Simulation summary

[r²SCAN+rVV10] anatase TiO2 with 2 V for Ti and 2 N for O in 8 formula units, lowest arrangement found, stress-free, space group P21, the ideal anatase cell's axes a ≤ b (remark: not checked against measurements; includes local shifts around the defects): polar displacement parallel to a averaged over titanium sites = 0.022 Å, mean polar displacement Δ_Ti along b = 0.022 Å, average c-axis polar displacement of titanium atoms = 0.000 Å